Simulation summary

With r²SCAN molecular dynamics, we obtain for a primary B recoil in BN [F-43m] (184-atom simulation box at 0 K, individual trajectory at recoil energy 117 eV, 4 bonded N neighbours, impulse along [-1 1 0.2] at 43° to the direction towards one of them, B atom 2.5 Å forward along the recoil axis and 0.3 Å off it) a number of surviving B vacancies of 0.00, a number of surviving N vacancies of 2, a final count of defect atoms (interstitials + shifted atoms + antisites) of 4, a N_repl (same-species replacements) of 2 and a final PKA distance d_final from its starting site of 2.5 Å.